[RPBE ΔSCF on r²SCAN+rVV10 geometries] adsorbate-free CoSi₂(111) cut to expose an intact Si-Co-Si sandwich layer, surface Co atom (bonded to 7 Si, and to Cl of the adsorbate; 0.5 Å below the adsorbate-free surface's top heavy atom) beside reacted GeCl4 (split into Cl3Ge (on Co and Si) and Cl (on Co and Si)), surface coverage 0.91 nm⁻² (remark: its lab check passed, but had no case like this; other products may be lower): core-level Co 2p3/2 binding-energy shift (relative to the substrate's own line) = -0.24 eV
[r²SCAN ΔSCF on r²SCAN+rVV10 geometries] bare Co(0001), surface Co atom (bonded to 9 Co, and to Cl and Mo of the adsorbate; 0.2 Å above the adsorbate-free surface's top heavy atom) beside reacted MoOCl4 (split into Cl2MoO (on Co) and 2 × Cl (on Co)), coverage 1.19 per nm² (remark: its lab check passed, but had no case like this; other products may be lower; about the mean of a spin-split line): core-level Co 2p3/2 binding-energy shift (relative to the substrate's own line) = -0.06 eV, initial-state part of the Co 2p3/2 shift (relative to the substrate's own line) = -0.07 eV, final-state (screening) part of the Co 2p3/2 shift (relative to the substrate's own line) = 0.01 eV